Computed values

transition-state theory on PBEsol with r2SCAN+rVV10's prefactor predicts that a single W adatom on Mg(0001) (remark: the same calculation in r2SCAN+rVV10 missed its lab check on barriers; the adatom is metastable, as it's lower once it enters or rearranges the surface; the prefactor is assumed, and may be tenfold off; only a scale, as the barrier is under 3 kT) has a per-path rate constant for adatom exchange with a surface atom at 25 °C of 2.5e+11 s⁻¹, a per-path rate constant for adatom exchange with a surface atom at 100 °C of 3.5e+11 s⁻¹, a per-path rate constant for adatom exchange with a surface atom at 250 °C of 5.1e+11 s⁻¹ and a per-path rate constant for adatom exchange with a surface atom at 400 °C of 6.2e+11 s⁻¹.
transition-state theory on r2SCAN+rVV10 predicts that a single germanium atom on the (100) face of silver (remark: this method missed its lab check on barriers; the prefactor is assumed, and may be tenfold off) has a per-path rate constant for adatom exchange with a surface atom at 25 °C of 720 s⁻¹, a per-path rate constant for adatom exchange with a surface atom at 100 °C of 62000 s⁻¹, a per-path rate constant for adatom exchange with a surface atom at 250 °C of 1e+07 s⁻¹ and a per-path rate constant for adatom exchange with a surface atom at 400 °C of 1.7e+08 s⁻¹.
transition-state theory on PBEsol with r2SCAN+rVV10's prefactor gives a single Ti adatom on Au(100) (remark: the same calculation in r2SCAN+rVV10 missed its lab check on barriers; the adatom is metastable, as it's lower once it enters or rearranges the surface; functionals disagree on its spin; the prefactor is assumed, and may be tenfold off) a per-path rate constant for adatom exchange with a surface atom at 25 °C of 6.1e+10 s⁻¹ and a per-path rate constant for adatom exchange with a surface atom at 100 °C of 1.5e+11 s⁻¹.
transition-state theory on PBEsol with r2SCAN+rVV10's prefactor predicts that a single manganese adatom on copper (110) subjected to 1.5% in-plane biaxial compression (remark: not checked against measurements; the prefactor is assumed, and may be tenfold off) has a per-path rate constant for adatom exchange with a surface atom at 25 °C of 6e+08 s⁻¹, a per-path rate constant for adatom exchange with a surface atom at 100 °C of 3e+09 s⁻¹, a per-path rate constant for adatom exchange with a surface atom at 250 °C of 1.9e+10 s⁻¹ and a per-path rate constant for adatom exchange with a surface atom at 400 °C of 5.4e+10 s⁻¹.
transition-state theory on r2SCAN+rVV10 predicts that a single Mo adatom on W(110) with Ge in a quarter of its top layer (remark: not checked against measurements; the adatom is metastable, as it's lower once it enters or rearranges the surface; the added element's arrangement is assumed; the prefactor is assumed, and may be tenfold off) has a per-path rate constant for adatom exchange with a surface atom at 25 °C of 5.1e+07 s⁻¹, a per-path rate constant for adatom exchange with a surface atom at 100 °C of 6.7e+08 s⁻¹, a per-path rate constant for adatom exchange with a surface atom at 250 °C of 1.4e+10 s⁻¹ and a per-path rate constant for adatom exchange with a surface atom at 400 °C of 7.8e+10 s⁻¹.
transition-state theory on PBEsol gives a single Ru adatom on Ru(0001) with Sb in a quarter of its top layer (remark: not checked against measurements; functionals disagree on its spin; the added element's arrangement is assumed; the prefactor is assumed, and may be tenfold off) a per-path rate constant for adatom exchange with a surface atom at 25 °C of 0.76 s⁻¹, a per-path rate constant for adatom exchange with a surface atom at 100 °C of 250 s⁻¹, a per-path rate constant for adatom exchange with a surface atom at 250 °C of 180000 s⁻¹ and a per-path rate constant for adatom exchange with a surface atom at 400 °C of 7.1e+06 s⁻¹.
transition-state theory on PBEsol with r2SCAN+rVV10's prefactor predicts that a single manganese atom on the (100) face of niobium (remark: the same calculation in r2SCAN+rVV10 missed its lab check on barriers; functionals disagree on its spin; the prefactor is assumed, and may be tenfold off) has a per-path rate constant for adatom exchange with a surface atom at 25 °C of 3.1e-15 s⁻¹, a per-path rate constant for adatom exchange with a surface atom at 100 °C of 8.6e-10 s⁻¹, a per-path rate constant for adatom exchange with a surface atom at 250 °C of 0.0013 s⁻¹ and a per-path rate constant for adatom exchange with a surface atom at 400 °C of 3.7 s⁻¹.
transition-state theory on r2SCAN+rVV10 predicts that a single hafnium atom on the (100) face of aluminum (remark: this method missed its lab check on barriers; the prefactor is assumed, and may be tenfold off) has a per-path rate constant for adatom exchange with a surface atom at 25 °C of 1.9e+08 s⁻¹, a per-path rate constant for adatom exchange with a surface atom at 100 °C of 1.3e+09 s⁻¹, a per-path rate constant for adatom exchange with a surface atom at 250 °C of 1.1e+10 s⁻¹ and a per-path rate constant for adatom exchange with a surface atom at 400 °C of 3.7e+10 s⁻¹.